First-principles data

Calculations on Tl2ReCl5F in I4mm with r²SCAN+rVV10 yield a net spin moment of 0.00 μB per atom.